## alpha-Al2O3 (R-3c), Cu-on-Al substitution, charge +1, spin 1/2, about C1 symmetry, nucleus: Cu with 6 O at 1.86 to 1.99 Å, part of the defect and with the most spin
r2SCAN on HSE06 geometries results
remark: not checked against measurements
quadrupole coupling eQVzz/h of ⁶³Cu: -50.6 MHz

## gas-phase conversion of SiH2Cl2 to SiHCl3 via protonolysis by HCl with release of H2
transition-state theory with Eckart tunneling on CCSD(T)//ωB97X-D3(BJ) results
remark: the same calculation in ωB97M-V missed its lab check on rates
log10 of the rate constant in cm³ molecule⁻¹ s⁻¹ (100 °C, high-pressure limit): -36.0
log10 of the rate constant in cm³ molecule⁻¹ s⁻¹ (200 °C, high-pressure limit): -31.0
log10 of the rate constant in cm³ molecule⁻¹ s⁻¹ (300 °C, high-pressure limit): -27.8
log10 of the rate constant in cm³ molecule⁻¹ s⁻¹ (400 °C, high-pressure limit): -25.5